GdNi$_7$O$_{12}$ [Im-3] | PBEsol+DMFT | largest paramagnetic-state d-shell local moment at long times 1.097 Bohr magnetons | maximum equal-time d-shell moment 1.421 Bohr magnetons
ZnSbI [Cmcm], sheet, 1 layer | HSE12+SOC | calculated lowest direct bandgap 1.626 eV
(1 0 0)-oriented SrCuZn$_3$ surface [Cmcm], film thickness 6.0 Å | HSEsol | calculated electronic band gap 0.00 eV
Sr$_2$Zn$_2$As$_3$ [C2/m], Hg atom occupying a Zn lattice site (site 1 of 2), substituted fraction x = 1/12 | SG4 (remark: doubtful: it includes the strain energy of another functional's geometry) | ΔE$_{sub}$ 0.52 eV
SrMgSe$_2$ [R-3m], Rb atom occupying a Sr lattice site, substituted fraction x = 1/7 | DFT-r2SCAN | calculated largest E$_g$ near the Fermi energy 2.925 eV | calculated electronic gap between occupied and empty levels 0.000 eV
Ti$_2$RhC [R-3m], B atom occupying a C lattice site, substituted fraction x = 1/7 | HSE12s | D(E) averaged from about 0.4 eV below to about 0.4 eV above E$_F$ 0.511 states/eV per atom
(11-20)-oriented beta-USi$_2$ surface, film thickness 10.0 Å | mTASK | D(E) averaged from about 0.2 eV below to about 0.2 eV above E$_F$ 1.064 states/eV per atom | spin polarization ratio near the Fermi energy 49.98 % | largest local spin magnetic moment μ$_{spin}$ 2.498 Bohr magnetons
K2CdTiO4 [I-4], Zr substituting for Ti, 1 in 4 | PBEsol+U | calculated largest E$_g$ near the Fermi energy 2.811 eV | calculated electronic gap between occupied and empty levels 2.811 eV
β-Ni$_2$P$_2$O$_7$, neutral O monovacancy (site 3 of 3), supercell of 33 atoms | DFT (LDA) (remark: not the ground state) | total spin moment m$_s$ of the cell 12 Bohr magnetons | largest local spin magnetic moment μ$_{spin}$ 1.615 Bohr magnetons
CaGeO$_3$ wollastonite, Pb atom occupying a Ge lattice site (site 3 of 3), substituted fraction x = 1/6 | DFT-PBEsol | ΔE$_{sub}$ 3.51 eV
GeSbTe$_3$, S atom occupying a Te lattice site (next to 1 Ge and 2 Sb) in a sheet, dopant: S, 16.7% | DFT-PBEsol (remark: doubtful) | work function 5.11 eV
(1 0 0)-oriented MnCo$_5$Ga$_2$ surface [I4/mmm], film thickness 10.0 Å | DFT-PBEsol | work function 4.83 eV
hexagonal Ni$_3$N, P atom occupying a N lattice site, dopant: P, 16.7% | AM05 | D(E) averaged from about 0.4 eV below to about 0.4 eV above E$_F$ 0.707 states/eV per atom
Ni$_2$Ge [P-62m] | DFT-r2SCAN | enthalpy of formation -0.28 eV/atom [experimental value: Ni2Ge (Pnma): formation enthalpy -110.1 kJ/mol]
GeSi$_5$C$_5$Sn [P2], neutral Si monovacancy (site 2 of 3), supercell of 24 atoms | DFT-r2SCAN | calculated electronic gap between occupied and empty levels 0.000 eV
Sc$_3$PdNi$_2$ [P4/mmm] | PET-OMat-S (machine-learned potential) | enthalpy of formation -0.63 eV/atom